DFT results

Task: estimate the HSE06+SOC result for the Si0.53125Ge0.46875/Si0.75Ge0.25 heterojunction grown on Si0.75Ge0.25(110).
Answer: band offset CBM(Si0.75Ge0.25) − CBM(Si0.53125Ge0.46875) -0.078 eV, band offset VBM(Si0.53125Ge0.46875) − VBM(Si0.75Ge0.25) 0.231 eV, computed band gap E_g of Si0.53125Ge0.46875 0.882 eV and computed band gap E_g of Si0.75Ge0.25 1.035 eV

Task: estimate the HSE06+SOC result for the In0.25Al0.75Sb/In0.9375Ga0.0625As heterojunction grown on GaSb(110).
Answer: band offset CBM(In0.9375Ga0.0625As) − CBM(In0.25Al0.75Sb) -1.297 eV, band offset VBM(In0.25Al0.75Sb) − VBM(In0.9375Ga0.0625As) 0.431 eV, computed band gap E_g of In0.25Al0.75Sb 1.079 eV and computed band gap E_g of In0.9375Ga0.0625As 0.214 eV

Q: What does HSE06+SOC give for the In0.4375Ga0.5625P/AlAs heterojunction grown on GaAs(110)?
A: The band offset CBM(AlAs) − CBM(In0.4375Ga0.5625P) is -0.057 eV, the band offset VBM(In0.4375Ga0.5625P) − VBM(AlAs) is 0.085 eV, the computed band gap E_g of In0.4375Ga0.5625P is 1.942 eV and the computed band gap E_g of AlAs is 1.969 eV.

Q: What does a dielectric-dependent hybrid+SOC give for the KTaO3/KTa0.25Nb0.75O3 heterojunction grown on GdScO3(001) (remark: this method failed a lab check: barrier for electrons)?
A: The band offset CBM(KTa0.25Nb0.75O3) − CBM(KTaO3) is -0.591 eV.

Q: What does HSE06+SOC give for the GaSb/Zn0.625Mg0.375Se0.1875Te0.8125 heterojunction grown on GaSb(110) (remark: this method failed a lab check: barrier for electrons)?
A: The band offset CBM(Zn0.625Mg0.375Se0.1875Te0.8125) − CBM(GaSb) is 0.400 eV.

Task: estimate the HSE06+SOC result for the Hg0.0625Zn0.9375S0.8125Te0.1875/GaAs0.5625P0.4375 heterojunction grown on Ge(110) (remark: this method failed a lab check: barrier for electrons).
Answer: band offset CBM(GaAs0.5625P0.4375) − CBM(Hg0.0625Zn0.9375S0.8125Te0.1875) 0.208 eV

Q: What does HSE06+SOC give for ZnSe0.4375Te0.5625/MgS0.1875Se0.8125 on InP(110)?
A: The band offset CBM(MgS0.1875Se0.8125) − CBM(ZnSe0.4375Te0.5625) is 0.131 eV, the band offset VBM(ZnSe0.4375Te0.5625) − VBM(MgS0.1875Se0.8125) is 1.584 eV, the computed band gap E_g of ZnSe0.4375Te0.5625 is 1.887 eV and the computed band gap E_g of MgS0.1875Se0.8125 is 3.602 eV.

Task: estimate the a dielectric-dependent hybrid+SOC result for the KTaO3/KNbO3 heterojunction grown on KTaO3(001) (remark: this method failed a lab check: barrier for electrons).
Answer: band offset CBM(KNbO3) − CBM(KTaO3) -0.663 eV

Q: What does HSE06+SOC give for GaAs/AlAs0.4375P0.375Sb0.1875 on GaAs(001)?
A: The band offset CBM(AlAs0.4375P0.375Sb0.1875) − CBM(GaAs) is -0.028 eV, the band offset VBM(GaAs) − VBM(AlAs0.4375P0.375Sb0.1875) is 0.312 eV, the computed band gap E_g of GaAs is 1.304 eV and the computed band gap E_g of AlAs0.4375P0.375Sb0.1875 is 1.588 eV.

Q: What does HSE06+SOC give for the Hg0.1875Mg0.8125Se/MgS0.5625Te0.4375 heterojunction grown on GaSb(001)?
A: The band offset CBM(MgS0.5625Te0.4375) − CBM(Hg0.1875Mg0.8125Se) is 0.970 eV, the band offset VBM(Hg0.1875Mg0.8125Se) − VBM(MgS0.5625Te0.4375) is -0.381 eV, the computed band gap E_g of Hg0.1875Mg0.8125Se is 2.350 eV and the computed band gap E_g of MgS0.5625Te0.4375 is 2.939 eV.

Q: What does a dielectric-dependent hybrid+SOC give for the Ba0.5Sr0.5TiO3/YInO3 heterojunction grown on Ba0.5Sr0.5TiO3(001) (remark: this method failed a lab check: barrier for electrons)?
A: The band offset CBM(YInO3) − CBM(Ba0.5Sr0.5TiO3) is 1.371 eV.

Task: estimate the HSE06+SOC result for the In0.25Ga0.75P0.9375Sb0.0625/Ge heterojunction grown on GaAs(110) (remark: this method failed a lab check: barrier for electrons).
Answer: band offset CBM(Ge) − CBM(In0.25Ga0.75P0.9375Sb0.0625) -0.249 eV